Crystal; Space group; Theory; Result
Ba2TiGe2O8; P4bm; DFT-r2SCAN; "maximum Pockels coefficient r_max 6.05 pm/V; (n³r)_max 35.7 pm/V; maximum n³r/ε with ε along the applied field 2.05 pm/V"
HfZrO4; I41md; DFT-r2SCAN; "maximum Pockels coefficient r_max 0.07 pm/V; (n³r)_max 0.73 pm/V; maximum n³r/ε with ε along the applied field 0.02 pm/V"
Si3As4; P-43m; DFT-r2SCAN; "maximum Pockels coefficient r_max 4.32 pm/V; (n³r)_max 212 pm/V; maximum n³r/ε with ε along the applied field 14.6 pm/V; refractive index (RI) 3.661"
rhombohedral B6ClK3O10; R3m, #160; DFT-r2SCAN; "maximum Pockels coefficient r_max 1.07 pm/V; (n³r)_max 4.11 pm/V; maximum n³r/ε with ε along the applied field 0.74 pm/V"
orthorhombic NbPt2ScSn2; Pmn21, #31; DFT-r2SCAN; "maximum Pockels coefficient r_max 1.03 pm/V; (n³r)_max 76.6 pm/V; maximum n³r/ε with ε along the applied field 3.44 pm/V"
tetragonal Cd2SSe; P-4m2, #115; r²SCAN and r²SCAN+rVV10; "maximum Pockels coefficient r_max 3.98 pm/V; (n³r)_max 58.5 pm/V; maximum n³r/ε with ε along the applied field 6.21 pm/V"
tetragonal HgMgS2; P-4m2, #115; DFT-r2SCAN; "maximum Pockels coefficient r_max 8.76 pm/V; (n³r)_max 116 pm/V; maximum n³r/ε with ε along the applied field 9.00 pm/V"
tetragonal Ge2HfO8Zr; I-4m2, #119; DFT-r2SCAN; "maximum Pockels coefficient r_max 0.24 pm/V; (n³r)_max 2.02 pm/V; maximum n³r/ε with ε along the applied field 0.14 pm/V"